{"compound": "La3MgIn12", "space_group": "P4/mmm", "method": "r2SCAN", "In 5p electron count per atom (filled states)": 1.9, "occupied In 5p band center relative to the Fermi level [eV]": -2.77}
{"compound": "Mn-Au-Zn compound MnAu6Zn5", "space_group": "P2/m", "method": "r2SCAN", "Mn 3d electron count per atom (filled states)": 5.5, "occupied Mn 3d band center relative to the Fermi level [eV]": -3.57, "Au 5d electron count per atom (filled states)": 9.8, "occupied Au 5d band center relative to the Fermi level [eV]": -5.14, "Zn 3d electron count per atom (filled states)": 10, "occupied Zn 3d band center relative to the Fermi level [eV]": -7.89}
{"compound": "Y3MoB7", "space_group": "Cmcm", "method": "r2SCAN", "Y 4d electron count per atom (filled states)": 2.0, "occupied Y 4d band center relative to the Fermi level [eV]": -2.94, "Mo 4d electron count per atom (filled states)": 4.9, "occupied Mo 4d band center relative to the Fermi level [eV]": -3.22, "B 2p electron count per atom (filled states)": 2.4, "occupied B 2p band center relative to the Fermi level [eV]": -3.61}
{"compound": "Sr-La-Zn compound SrLa2Zn", "space_group": "P4mm", "method": "r2SCAN", "La 5d electron count per atom (filled states)": 2.5, "occupied La 5d band center relative to the Fermi level [eV]": -0.92, "La 4f electron count per atom (filled states)": 0.1, "occupied La 4f band center relative to the Fermi level [eV]": -0.64, "Zn 3d electron count per atom (filled states)": 10, "occupied Zn 3d band center relative to the Fermi level [eV]": -7.19}
{"compound": "strontium arsenide", "space_group": "Pnma", "method": "r2SCAN+rVV10", "As 4s electron count per atom (filled states)": 1.8, "DOS-weighted average of E − E_VBM over occupied As 4s states [eV]": -9.15, "As 4p electron count per atom (filled states)": 4.9, "DOS-weighted average of E − E_VBM over occupied As 4p states [eV]": -1.07}
{"compound": "radium phosphide (RaP2)", "space_group": "P21/c", "method": "r2SCAN+rVV10", "P 3p electron count per atom (filled states)": 4.0, "DOS-weighted average of E − E_VBM over occupied P 3p states [eV]": -3.29}
{"compound": "lanthanum fluoride selenide", "space_group": "P63/mmc", "method": "r2SCAN+rVV10", "F 2p electron count per atom (filled states)": 5.5, "DOS-weighted average of E − E_VBM over occupied F 2p states [eV]": -4.33}
{"compound": "BiLaCaBaO6", "space_group": "P-1", "method": "r2SCAN", "Bi 6s electron count per atom (filled states)": 1.0, "DOS-weighted average of E − E_VBM over occupied Bi 6s states [eV]": -7.93, "Bi 6p electron count per atom (filled states)": 1.1, "DOS-weighted average of E − E_VBM over occupied Bi 6p states [eV]": -3.32, "O 2p electron count per atom (filled states)": 5.0, "DOS-weighted average of E − E_VBM over occupied O 2p states [eV]": -1.29}
{"compound": "Ba4SbBr3", "space_group": "P2/c", "method": "r2SCAN+rVV10", "Br 4p electron count per atom (filled states)": 5.7, "occupied Br 4p band center relative to the Fermi level [eV]": -6.24}
{"compound": "C28H30N4O2S2", "space_group": "P-1", "method": "r2SCAN+rVV10", "N 2p electron count per atom (filled states)": 3.2, "DOS-weighted average of E − E_VBM over occupied N 2p states [eV]": -5.66, "S 3p electron count per atom (filled states)": 4.3, "DOS-weighted average of E − E_VBM over occupied S 3p states [eV]": -1.71}
{"compound": "Tl2SnS3", "space_group": "C2/m", "method": "r2SCAN+rVV10", "Tl 6s electron count per atom (filled states)": 1.9, "DOS-weighted average of E − E_VBM over occupied Tl 6s states [eV]": -4.34, "Tl 6p electron count per atom (filled states)": 0.9, "Sn 5s electron count per atom (filled states)": 1.2, "DOS-weighted average of E − E_VBM over occupied Sn 5s states [eV]": -8.73, "Sn 5p electron count per atom (filled states)": 2.0}
{"compound": "rubidium bismuth cadmium oxide (Rb3BiCd2O6)", "space_group": "C2/m", "method": "r2SCAN", "Cd 4d electron count per atom (filled states)": 10, "DOS-weighted average of E − E_VBM over occupied Cd 4d states [eV]": -6.27, "O 2p electron count per atom (filled states)": 5.2, "DOS-weighted average of E − E_VBM over occupied O 2p states [eV]": -1.57}
{"compound": "EuYNi2Ge4", "space_group": "Amm2", "method": "r2SCAN", "Ni 3d electron count per atom (filled states)": 8.9, "occupied Ni 3d band center relative to the Fermi level [eV]": -2.34, "Ge 4s electron count per atom (filled states)": 1.3, "occupied Ge 4s band center relative to the Fermi level [eV]": -9.08, "Ge 4p electron count per atom (filled states)": 2.9, "occupied Ge 4p band center relative to the Fermi level [eV]": -3.40}
{"compound": "ZrZnGe", "space_group": "I4/mmm", "method": "r2SCAN", "Ge 4p electron count per atom (filled states)": 3.3, "occupied Ge 4p band center relative to the Fermi level [eV]": -3.60}
{"compound": "sodium cobalt sulfide (NaCoS2)", "space_group": "P-3m1", "method": "r2SCAN", "Co 3d electron count per atom (filled states)": 7.6, "DOS-weighted average of E − E_VBM over occupied Co 3d states [eV]": -1.45, "S 3p electron count per atom (filled states)": 4.8, "DOS-weighted average of E − E_VBM over occupied S 3p states [eV]": -3.17}
{"compound": "potassium copper vanadium sulfide (K2CuVS4)", "space_group": "Fddd", "method": "r2SCAN+rVV10", "S 3p electron count per atom (filled states)": 4.8, "DOS-weighted average of E − E_VBM over occupied S 3p states [eV]": -2.58}